- a-SiO₂ slab with 4.1 surface OH per nm², reaction O-[C5H13O2Si]* + Hf(MeCp)2Me(OMe) → O-Hf(MeCp)2(OMe)* + [C5H13O2Si]Me (Hf(MeCp)2Me(OMe) = methoxo(methyl)bis(methylcyclopentadienyl)hafnium) at a full inhibitor layer of trimethoxy(propyl)silane (bound by Si(nPr)(OMe)3 + H* → SiC5H13O2* + CH4O; 2.8 per nm²), surface cell area 1.45 nm², p = 10 Pa: transition-state theory on HSE06-D3(BJ)//r2SCAN+rVV10 (remark: not checked against measurements; from a constrained structure, not a true saddle; one patch of a glass that a learned potential made; the final products' energy is unknown; the slab has a lower form; with estimated vibrations) log10 of the net rate per site in s⁻¹ at 150 °C, ignoring competing reactions -44.4, log10 of the net rate per site in s⁻¹ at 250 °C, ignoring competing reactions -36.6, log10 of the net rate per site in s⁻¹ at 350 °C, ignoring competing reactions -31.3